First-principles data

hexagonal In₂GaAlS₆ (P-6m2, No. 187), at 2 gigapascals; GGA-PBEsol; relative volume variation: -2.260 %
tetragonal silicon dioxide (I4/mmm, No. 139), at 3 gigapascals; GGA-PBEsol; relative volume variation: -2.196 %